Calculated properties

Within HISS, CuPd2 (space group I4/mmm, No. 139) is found to have a calculated energy band gap of 0.00 eV.

The (101) surface of CaSc4Zn5 (space group P4/mmm) (9.9 Å film) was studied in HSE06, where its DOS near EF (about ±0.2 eV) equals 0.619 states/eV per atom.

Within PET-MAD-S 1.6 (machine-learned potential), CuFrO (space group Cmcm, No. 63) (remark: without LO-TO splitting) is found to have a top zone-centre optical mode of 617 cm⁻¹.

the (010) AgBaF6 surface (space group C2/m, No. 12) (7.7 Å slab) was studied in r²SCAN+D3(BJ), where its γ_surf equals 0.30 J/m^2.